First-principles data

YScTe2Se2 (space group P21/c, No. 14), temperature: 600, bands: hse06, carriers: electrons, doping: 19
functional: AMSET without the carriers' screening of phonons (r2SCAN's bands fitted to HSE06's, with spin-orbit coupling)
thermoelectric power from AMSET for 10¹⁹ electrons/cm³ at 600 K: -432 μV K⁻¹

Fe2HfGe (110) surface (space group Fm-3m, No. 225), spin polarization neglected
functional: r2SCAN+rVV10
vacuum work function: 4.30 eV

In4AsP3 (space group P-43m), temperature: 300, mass of: As, mass: 31.0
functional: Boltzmann equation in r2SCAN+rVV10, with As's mass set to 31
coherence fraction κ_C/(κ_P + κ_C) at room temperature from r2SCAN BTE calculations with one element's mass modified: 0.00 %
four-phonon contribution to the total scattering rate of heat-carrying phonons at room temperature with one element's mass modified (BTE, r2SCAN): 34.0 %
mean free path Λ_50 at which the normalized cumulative κ_lat reaches 0.5 (r²SCAN BTE, one element's mass modified, T = 300 K): 566.3 nm
lattice thermal conductivity along the a axis at room temperature from the Boltzmann transport equation in r2SCAN with the atomic mass of one element changed: 50.00 W/(m K)
κ_L along b at room temperature (r2SCAN, phonon BTE, modified mass for one element): 50.00 W/(m K)
c-axis lattice thermal conductivity at room temperature from the Boltzmann transport equation in r2SCAN with the atomic mass of one element altered: 50.00 W/(m K)

CoMn2O3 (space group P42/mmc), temperature: 300
functional: Boltzmann equation in r2SCAN+U
mean relative phonon linewidth at room temperature (BTE, r2SCAN+U): 2.53 %
wave-like tunneling fraction of the lattice thermal conductivity at room temperature from the Boltzmann transport equation with r2SCAN+U: 4.42 %

TaVPt4 (space group Pmmm, No. 47)
functional: r²SCAN
atomic volume: 15.2 Å3/atom

TaW2GeSi5 (space group P4/nmm, No. 129)
functional: r²SCAN
net magnetic moment μ: 0.00 μ_B/atom

germanium
functional: r²SCAN
density ρ: 5.28 g/cm3
E_compound − E_competing phases: 1 meV/atom
atomisation energy per atom: 3.88 eV per atom
measured: density = 5.32 g/cm³ (fcc, 293 K), cohesive energy = 3.85 eV per atom (experimental)

Cu2Be11Te12 (space group P3m1, No. 156)
functional: r²SCAN
atomic volume: 22.3 Å3/atom